Formula	System	Theory	Remark	Electron effective mass m* [m₀]
cubic cesium silver antimony chloride	ε_biax = -1% in the (110) plane	DFT (PBEsol)	doubtful	0.35